Computed values

With r²SCAN, we obtain for PaB2C (Cmmm) a bulk modulus of 214 GPa.

Calculations on In₃₁CmO₄₈ (No. 148) with HSE yield a calculated band gap of 1.89 eV.

With r2SCAN+rVV10, we obtain for the (023) surface of Sc2VO5 (Cmc21) (remark: may be polar) a surface energy of 1.02 J/m2.

With r2SCAN+rVV10, we obtain for (CO₂)(SO₂F₂) (No. 35) a volume of 13.7 Å³/atom.

Calculations on the (11-23) surface of Ce2Os3Si (R-3m) with r²SCAN yield a surface energy of 1.61 J/m2.

With G0W0 with spin-orbit coupling, we obtain for Mo₂SiSe₄S₂ (No. 14) a calculated band gap of 1.43 eV.

With r2SCAN+rVV10, we obtain for a neutral Br vacancy in Ca2YAgAsBr5 (R-3m) (Br-rich) a formation energy of 4.13 eV.

With r²SCAN, we obtain for Fe₂TaSi (No. 225) a largest atomic moment of 1.34 μB, a magnetisation of 0.00 T, a size of the spin polarisation at Fermi level of 0.00 % and a lead of parallel spins over the best other order of -93 meV per magnetic atom.

Calculations on ZnRe₂N₄ (No. 58) with r²SCAN yield a density of 10.82 g/cm³, an energy above competing phases of -81 meV/atom and a cohesive energy of 5.28 eV/atom.

Calculations on InGaAs2 (P-4m2) with HSE06 with spin-orbit coupling yield a calculated band gap of 0.62 eV. In experiments on Ga0.5In0.5As (alloy, F-43m), the band gap is 0.75 eV.

Calculations on a praseodymium dititanate(110) slab (No. 227) with r²SCAN (remark: 4f levels left out) yield an ionization potential of 5.66 eV.

Calculations on a neutral N vacancy (V_N) in Ti₃GeN (No. 63) with r²SCAN yield a change of the net moment by a vacancy of 0.00 μB.